When Ti4Ta2C3P3 (C2/c) is calculated with r2SCAN, the N_3d(E_F) of Ti in states/(eV·Ti atom) is 0.52, the N_5d(E_F) of Ta in states/(eV·Ta atom) is 0.39, the N_2p(E_F) of C in states/(eV·C atom) is 0.059 and the N_3p(E_F) of P in states/(eV·P atom) is 0.11.